Compound, System, Theory, Mean Born effective charge of Y [e], Mean Born effective charge of Zr [e], Mean Born effective charge of V [e], Mean Born effective charge of O [e]
Pca2₁ ZrO₂ with Y on 6.25% and V on 6.25% of the cation sites, "unstressed, disorder represented by a single Zr₂₈Y₂V₂O₆₄ quasirandom cell", r²SCAN+rVV10, 4.08, 5.41, 5.61, -2.67